| Compound | Symmetry | Method | E_f [eV per atom] |
|---|---|---|---|
| Cs5HF4 | No. 12 | PET-MAD-S 1.6 (machine-learned potential) | -2.35 |